Calculated properties

## cerium bismuth telluride CeBiTe [P4/nmm, no. 129]
PBEsol+U+SOC results
net spin moment: 0.2 μB per atom

## CSe2 [Pnma], at 2 GPa
r2SCAN+D3(BJ) results
atomic volume: 25 Å^3/atom

## chromium niobium vanadium oxide Cr$_{2}$NbVO$_{8}$ [Pmmm, no. 47], constrained to the Ti$_{2}$NbVO$_{8}$ lattice
HSE results
calculated bandgap: 0.0 eV

## AlC$_{4}$O$_{2}$F$_{2}$ [P$\bar{1}$, no. 2], constrained to the TlC$_{4}$O$_{2}$F$_{2}$ lattice
GGA-PBEsol results
mean NN distance: 1.387 Å
average distance from the Al site to its 10 nearest neighbors: 2.982 Å